| formula | space group | case | functional | remark | result |
|---|---|---|---|---|---|
| cubic copper | #225 | interstitial C paired with interstitial H, periodic simulation cell of 108 sites | PBEsol on rescaled r2SCAN geometries | not checked against measurements | binding energy Eb in the most energetically favorable arrangement identified (positive values indicate attraction) 0.007 eV |
| single Ag atom on a pristine 2D GaS sheet, one monolayer thick and freestanding | - | - | HSE06+rVV10 on r2SCAN+rVV10 geometries | the same calculation in r2SCAN+rVV10 missed its lab check | E_bind at the most favourable binding site, free-atom reference, positive when bound 0.39 eV; energy at the penetration transition state, referenced to the free atom 0.81 eV |
| lone potassium adatom on suspended monolayer graphene with a subnanometre pore of one missing C6 ring, its 6 rim atoms replaced by oxygen | - | - | RPBE on r2SCAN+rVV10 geometries | the same calculation in r2SCAN+rVV10 missed its lab check | E_bind at the most favourable binding site, free-atom reference, positive when bound 1.76 eV; energy of the lowest-energy site referenced to the adatom on the pristine sheet -0.88 eV |
| free-standing pristine h-BN monolayer with one K adatom | - | - | RPBE on r2SCAN+rVV10 geometries | the same calculation in r2SCAN+rVV10 missed its lab check | E_bind at the most favourable binding site, free-atom reference, positive when bound -0.08 eV; energy at the penetration transition state, referenced to the free atom 10.50 eV |